Simulation summary

Within r2SCAN, a (100)-cut slab of WMoSi4 (about 8 Å thick ({001} on the underlying tetragonal axes)) is found to have an electron work function of 4.6 eV.

Sb incorporated on the Te sublattice (site 4 of 4) in a sheet of Ga3Te2Se (12.5% Sb) was studied in PBEsol, where its electron work function equals 5.1 eV.

Experimentally, the (0001) surface of Ti (P63/mmc) has a work function of 4.45 eV (hcp, (0001) face). a (0001)-oriented α-Ti surface (P63/mmc) (11.6 Å film) was studied in PBEsol, where its electron work function equals 4.6 eV.

Within PBEsol, a (001) film of FeB (about 7 Å thick) is found to have an electron work function of 5.1 eV.

a (100)-oriented InBi surface (P4/nmm) (7.4 Å film) was studied in PW91, where its electron work function equals 4.0 eV.

a (111)-oriented L12 Pt3Zn surface (11.2 Å film) was studied in r2SCAN+rVV10, where its electron work function equals 5.3 eV.

a (110)-oriented IrCuAl2 surface (Cmme) (6.5 Å film) was studied in PBE, where its electron work function equals 4.7 eV.

Within PBEsol, a (010)-oriented Co2AsSb surface (Cm) (5.5 Å film) is found to have an electron work function of 4.7 eV.